Simulation summary

Formula  Space group  System  Theory  Remark  Result
amorphous Si3N4 film surface with NH2 and NH site densities of 4.3 and 4.3 nm⁻², respectively  -  1,2-ethanedithiol adsorbed, 1.16 nm² cell  transition-state theory on optB88-vdW//r2SCAN+rVV10  not checked against measurements; one patch of a glass that a learned potential made; the slab has a lower form  Arrhenius E_a for molecular desorption at 250 °C 0.77 eV; log10 k_des (k_des in s⁻¹) for desorption of the intact molecule at 150 °C 7.2; log10 k_des (k_des in s⁻¹) for desorption of the intact molecule at 250 °C 9.0; log10 k_des (k_des in s⁻¹) for desorption of the intact molecule at 350 °C 10.2; log10 k_des (k_des in s⁻¹) for desorption of the intact molecule at 450 °C 11.0
low-density a-InGaZnO4 model with ρ = 5.53 g·cm⁻³  -  O atom (bonded to 1 In, 1 Ga and 1 Zn; 3.95 Å from the defect) at an O vacancy holding one H (charge -1; as H on metal; the missing O was bonded to 3 In and 1 Ga; nearest metals Zn at 1.4 Å, In at 1.8 Å, In at 2.3 Å, Ga at 3.0 Å and Ga at 3.5 Å)  DFT-r2SCAN  such values missed their lab check; a learned potential made the glass; metals trap two of the electrons, and in HSE06 such forms are almost never as stable as charge +1; includes a lasting rearrangement of the glass  C_Q (e²qQ/h) of ¹⁷O 4.69 MHz; electric field gradient asymmetry parameter 0.05
B-Ta2O5  -  Na_Ta  DD-RSH-CAM  -  transition level (+2/0) above E_v 1.94 eV; transition level (+2/0) below E_c 3.71 eV; acceptor ionization energy (0/-1) 2.26 eV; acceptor level (0/-1) below E_c 3.40 eV; transition level (-3/-4) above E_v 2.64 eV; transition level (-3/-4) below E_c 3.02 eV
amorphous In-Ga-Zn oxide (In:Ga:Zn = 2:2:1)  -  O atom (neighbours Ga at 1.86 Å (which has 4 O), Zn at 1.95 Å (4 O), Zn at 1.97 Å (4 O)), defect-free, quenched sample 5  HSE06 ΔSCF on r2SCAN geometries  not checked against measurements; a learned potential made the glass  E_B(O 1s) − ⟨E_B(O 1s, defect-free film)⟩ -0.16 eV
ZrHCl + H⁺ + 2e⁻ channel in the electron ionization of gas-phase ZrH2Cl  -  -  PBE0-D3(BJ)//ωB97X-D3(BJ)  not checked against measurements; a structure keeps a stray imaginary mode  minimum energy thermochemically required for the reaction at 0 K 16.61 eV
interstitial H near the interfaces of HfO2 on an interfacial SiO2 layer on Si(001)  -  0.2 Å into the amorphous SiO2 from interface 1, the upper (001) face of Si against SiO2, bonded to 2 Si at charge +1, bonded to 1 Si at charge -1  TASK  one site in one model; a metastable level in HSE06; its depth differs with its charge; the same calculation in HSE06 missed its lab check  trap energy E_T − E_V for the +1/0 transition, referenced to the Si valence band 0.78 eV
the gas-phase dissociation SiEt(NMe2)2 → SiEt(NMe2) + NMe2  -  -  PBE0-D3(BJ)//ωB97X-D3(BJ)  not checked against measurements  0 K bond dissociation energy 2.29 eV
splitting of GeH3-OH at its Ge-O bond by HCl with water as the solvent  -  3 further explicit waters, etchant at 1 mol/L, its parts already together, associative path  ωB97M-V/SMD//B3LYP-D4  this method missed its lab check  ΔG‡ at 25 °C (maximum rise in G from the reactants or any prior minimum) 26.4 kJ/mol; log10 of the reaction rate per bond in 1/s from the Eyring equation at 25 °C with the preassociated etchant complex at 1 M 8.2
Te-doped monoclinic HfO2 (P21/c) with 3.12% of cation sites substituted  -  stress-free, one quasi-random Hf31TeO64 cell  DFT-PBEsol  not checked against measurements  shortest pseudocubic lattice parameter 5.108 Å; median of the three pseudocubic lattice parameters 5.179 Å; longest edge of the pseudocubic cell 5.287 Å
initially bare GaN(10-10), after adsorbing 18.3 F per nm²  -  0.99 nm² cell  RPBE//r2SCAN+rVV10  a rebuilt layer, which a real surface needn't reach  vacuum potential energy step change from the unmodified surface, relative to the deep-slab potential 2.72 eV
the reaction Me-amd* → CH3NC(CH3)NCH2* + H* on Al-terminated θ-CuAl2(001)  -  Me-amd: N,N'-dimethylacetamidinate  rev-vdW-DF2  not checked against measurements  ΔE of reaction with adsorbates at infinite separation 0.19 eV
amorphous SiO2 with 4.1 OH/nm²  -  reaction O-[C3H9Si]* + HfI4 → O-HfI3* + [C3H9Si]I at a full inhibitor layer of (dimethylamino)trimethylsilane (bound by SiMe3(NMe2) + H* → SiC3H9* + C2H7N; 2.8 per nm²), less one molecule per cell,, 1.45 nm² cell  HSE06-D3(BJ)//r2SCAN+rVV10  not checked against measurements; one patch of a glass that a learned potential made; the slab has a lower form  reaction energy to the adsorbed products, relative to the separated reactants -0.68 eV; energy of the separated products relative to the separated reactants -0.58 eV
reaction Al(acac)(CH3)* → Al(acac)* + CH3* on Rh(211)  -  acac: acetylacetonate  harmonic transition-state theory on rev-vdW-DF2  this method missed its lab check on barriers  log10 k_fwd (s⁻¹) at 200 °C 12.7; log10 k_fwd (s⁻¹) at 300 °C 12.8; log10 k_fwd (s⁻¹) at 400 °C 12.9; lg(k_rev/s⁻¹) at 300 °C, site-normalised, unit coverages 8.3
pristine GaN(10-10) surface with +3.0% strain applied in the surface plane  -  neutral O atom on N's site, 1.40 nm² cell  r2SCAN+rVV10  this method missed its lab check; may include the trapping of the dopant's carrier  total-energy difference E_surface layer − E_6th layer -1.53 eV; energy change on moving the atom from the sixth layer to the second layer -0.32 eV; segregation energy from the 6th to the 3rd atomic layer, negative if favorable -0.52 eV
intermetallic Zr4Al3  P6/mmm  v_Zr, site of multiplicity 2 and symmetry 6mm  RPBE + dilute-defect thermodynamics  the same calculation in r2SCAN missed its lab check on diffusion in compounds  Arrhenius formation energy at 300 °C at exact stoichiometry 2.04 eV; effective formation energy at 300 °C with 0.2 at.% excess Al 1.43 eV; effective formation energy at 300 °C with 0.2 at.% excess Zr 2.65 eV
bare GaAs(110)  -  C atom (bonded to 3 H and N; one of 2 alike) of intact adsorbed SiMe3(NMe2), coverage 0.74 per nm²  PBEsol ΔSCF on r2SCAN+rVV10 geometries  its lab check passed, but had no case like this  C 1s binding energy (referenced to the vacuum level of the adsorbate-free surface, calibrated to one measured line) 290.53 eV
layered hexagonal (held flat) AlN with In on 8.33% of the cation sites  -  clamped to the wurtzite phase's (0001) plane at -3% biaxial strain, one quasi-random Al44In4N48 cell  r2SCAN+rVV10  -  cell volume per cation 20.00 Å^3; axial ratio c/a 1.637; in-plane film stress, averaged over the two in-plane directions (tensile > 0) -45.5 GPa
bixbyite-type In2O3(111) with 5.1 HF per nm² adsorbed on the clean surface  -  removal of one surface atom as InF3(g), 1.78 nm² cell  RPBE//r2SCAN+rVV10  not checked against measurements; a rebuilt layer, which a real surface needn't reach; an upper bound  lowest removal energy found among the sites, with any ligands supplied by the surface 2.03 eV
gas-phase dissociative ionization e⁻ + CH3C≡CH → CH3CC + H⁺ + 2 e⁻  -  parent molecule: propyne  ωB97M-V//ωB97X-D3(BJ)  -  minimum energy thermochemically required for the reaction at 0 K 19.28 eV
the gas-phase reaction GaEt3 + H2S → GaEt2(SH) + C2H6  -  -  transition-state theory on ωB97M(2)//PBE0-D3(BJ)  not checked against measurements; the barrier from the reactants' complex may be much higher  log10(k_obs/s⁻¹) under pseudo-first-order conditions, 100 Pa co-reactant, 200 °C -2.8; log10(k_obs/s⁻¹) under pseudo-first-order conditions, 100 Pa co-reactant, 300 °C -1.9; log10(k_obs/s⁻¹) under pseudo-first-order conditions, 100 Pa co-reactant, 400 °C -1.2
gas-phase dissociative electron attachment e⁻ + HfCl(NMe2)2 → Hf(NMe2)2⁻ + Cl  -  -  B2GP-PLYP-D3(BJ)//ωB97X-D3(BJ)  not checked against measurements  minimum energy thermochemically required for the reaction at 0 K 5.27 eV
the reaction O2* → 2 O* on Ru(0001) precovered with 5.9 O per nm²  -  1.02 nm² cell  harmonic transition-state theory on RPBE//rev-vdW-DF2  any barrier to entering the layer is left out; no saddle, as the path falls straight to the products  log10 of the reactive uptake coefficient at 300 °C, excluding site blocking by the layer 0.0
Y + Lu system (two neutral atoms in free space)  -  lowest electronic state found, classical scattering by the repulsive part of the potential, by centre-of-mass energy  scalar-relativistic CCSD(T)  not checked against measurements; less sure, as one determinant describes the pair poorly  diffusion cross section at 3000 eV 1.01 Å²
amorphous In-Ga-O with In:Ga = 1:2  -  Ga atom (bonded to 4 O; 3.92 Å from the defect) at interstitial H (charge -1; as a hydroxyl; nearest metals Ga at 2.5 Å, In at 2.6 Å, Ga at 2.6 Å, In at 2.8 Å and Ga at 2.9 Å)  DFT-r2SCAN  not checked against measurements; a learned potential made the glass; metals trap two of the electrons, and in HSE06 such forms are almost never as stable as charge +1; includes a lasting rearrangement of the glass; without the cell's charged background, about 0.2 eV higher per unit of positive charge; with the core hole its sign may differ  initial-state Ga 1s core-level binding energy shift relative to the Ga average in the defect-free film -0.15 eV; initial-state contribution to the Ga 1s binding energy shift, referenced to the same atom with no defect present -0.21 eV
gas-phase reaction ZrCl3(NEtMe) → ZrCl2(NEtMe) + Cl  -  -  ωB97M(2)//PBE0-D3(BJ)  not checked against measurements  bond dissociation energy at 298 K (as an enthalpy) 488.1 kJ/mol
unsupported (111) nanosheet comprising 5 cationic layers of c-HfO2 (Fm-3m)  -  with 4 H2O taken up on each face per 44 Å² cell  one-shot HSE06 on r2SCAN+rVV10 orbitals and geometries  not checked against measurements; the lowest empty level may be a vacuum state; the film left that phase as it relaxed, and what it became depends on the search; some molecules are loosely bound and turn easily; sensitive to the arrangement of H; the k-mesh can miss a band edge  electron affinity (EA) at the higher-vacuum-level face 0.62 eV; electron affinity E_ea of the termination with the lower vacuum energy 0.55 eV; calculated VBM–CBM gap (counting any surface states) 5.59 eV
ZrN (zirconium nitride)  Fm-3m  one F atom captured by the N monovacancy, F next to 6 Zr  RPBE on rescaled r2SCAN geometries  not checked against measurements  binding energy E_b between the vacancy and the F interstitial (zero-point vibrations omitted, positive if binding is favourable) 3.01 eV; zero-point-corrected vacancy binding energy E_bind of interstitial F (ZPE from r2SCAN, positive when binding is favorable) 3.06 eV
wurtzite BeO  -  Cl_O, with the pure elements as reservoirs  rev-vdW-DF2 with HSE06 band edges  not converged with the cell's size; not checked against measurements  defect formation energy at mid-gap 6.27 eV; stable charge state q at midgap E_F 1 e
amorphous Ga-Zn oxide (Ga:Zn = 1:2)  -  Zn atom (bonded to 4 O; 3.00 Å from the defect) at an O vacancy holding one H (charge -1; as H on metal; the missing O was bonded to 2 Ga and 1 Zn; nearest metals Zn at 1.6 Å, Ga at 1.8 Å, Zn at 3.0 Å, Ga at 3.2 Å and Zn at 3.3 Å)  LAK on r2SCAN geometries  such values missed their lab check; a learned potential made the glass; metals trap two of the electrons, and in HSE06 such forms are almost never as stable as charge +1  ⁶⁷Zn quadrupolar coupling constant C_Q 14.9 MHz
the gas-phase reaction SEt2 → SEt + Et  -  -  r2SCAN-D4//PBE0-D3(BJ)  not checked against measurements  bond dissociation energy at 298 K (as an enthalpy) 275.0 kJ/mol
bare (010) surface of NiSi (space group Pnma, b < a and b < c)  -  C atom (bonded to 3 H and Si; one of 3 alike) of intact adsorbed SiHMe3, coverage 0.89 per nm²  RPBE ΔSCF on r2SCAN+rVV10 geometries  its lab check passed, but had no case like this; the thin slab distorts; the surface is metastable, as it has a lower form; the hole is probably overscreened in this small cell  E_B(C 1s) (E_F = 0, calibrated to one experimental line) 284.57 eV
gaseous BiMe2  -  name: dimethylbismuth  binary-encounter-Bethe (BEB) theory on Hartree-Fock orbitals with an ωB97M-V threshold  not checked against measurements  Maxwellian EII rate coefficient at kT_e = 2 eV 1e-15 m³/s; Maxwellian EII rate coefficient at kT_e = 3 eV 5.5e-15 m³/s; Maxwellian EII rate coefficient at kT_e = 5 eV 2.5e-14 m³/s; Maxwellian EII rate coefficient at kT_e = 10 eV 1e-13 m³/s